Calculated properties

Compound & Space group & System & Theory & Remark & Result \\
\hline
ordered Hf$_{0.5}$Zr$_{0.25}$Ti$_{0.25}$O$_2$ & Pm & Nb substituting for Hf (site 1 of 2), 1 in 4 & GGA-PBEsol & - & lattice constant a 5.699 Å; lattice constant b 3.380 Å; lattice constant c 7.275 Å; mean distance from the doped site to its 7 nearest neighbours 2.078 Å; change in volume per atom -0.689 % \\
AlNbRu$_2$ & Fm$\bar{3}$m & - & WC & - & density of states within about 0.4 eV of the Fermi level 0.123 states/eV per atom \\
CoSn2 & I4/mcm & (101) surface, 6.1 Å film & r²SCAN & - & density of states within about 0.2 eV of the Fermi level 0.633 states/eV per atom \\
AlInO$_3$ & R3m & (11$\bar{2}$0)-oriented surface, 8.2 Å film & r²SCAN & doubtful: it includes the strain energy of another functional's geometry & surface energy 1.49 J/m² \\
AgTi$_3$ & Pm$\bar{3}$m & (111)-oriented surface, 7.0 Å film & DFT-LDA & - & work function 3.97 eV \\
ordered Sc$_{0.75}$In$_{0.25}$N & I4/mmm & C substituting for N (next to 2 In and 4 Sc), 12.5% C & PBEsol0 & doubtful & net spin moment of the cell 0.222 μB; largest spin moment on one atom 0.059 μB \\
ordered Cs$_{0.5}$Rb$_{0.5}$O & Imm2 & (100)-oriented surface, 6.3 Å film & r²SCAN & - & ionization energy 2.00 eV \\
BiSc3Se2Te4 & - & sheet & HSE & doubtful & ionization energy 6.17 eV \\
Cu$_2$Ni & Immm & - & r²SCAN & - & density of states within about 0.2 eV of the Fermi level 0.530 states/eV per atom; mean Fermi velocity 4.974 10⁵ m/s \\
IrPtSi2 & P21/m & (010) surface, 7.1 Å film & GGA-PBEsol & - & surface energy 2.18 J/m² \\
I$_2$Te$_2$Th & C2/m & 2D sheet, 2 layers & r2SCAN+D3(BJ) & - & electron affinity 4.26 eV \\
tellurium-I & - & (10$\bar{1}$1)-oriented surface, 11.6 Å film & revPBE & doubtful: it includes the strain energy of another functional's geometry & surface energy 0.12 J/m² \\